Calculated properties

Crystal & Symmetry & Method & Remark & Formation energy [eV atom⁻¹] \\
\hline
trigonal YScInN₃ & P3m1 & WC & doubtful: it includes the strain energy of another functional's geometry & -1.43 \\